Computed values

(0001)-oriented wurtzite-phase ZnO, surface-hydroxylated to 5.6 bridging OH groups/nm², Zn atom (in C2H5Zn; bonded to C, and to 2 O of the surface) of the adsorbed product of the step O-H* + ZnEt2 → O-ZnEt* + C2H6, adsorbed at an areal density of 0.92/nm²
functional: HSE06 ΔSCF on r2SCAN+rVV10 geometries
remark: its lab check passed, but had no case like this; the slab has an unscreened polarization field; the slab's own field lowers the top's lines by roughly 0.2 eV against the substrate's; the product may have lower forms
Zn 2p3/2 BE shift from the substrate signal: 0.81 eV

clean amorphous InGaZnO4, Zn atom (bonded to 2 Cl, and to 2 O of the surface) of intact adsorbed ZnCl2, adsorbed at an areal density of 0.86/nm²
functional: PBEsol ΔSCF on r2SCAN+rVV10 geometries
remark: not checked against measurements; one small patch, and a learned potential made the glass
ΔEB(Zn 2p3/2) relative to Zn bound to 2 Cl in ZnCl2(g): -2.47 eV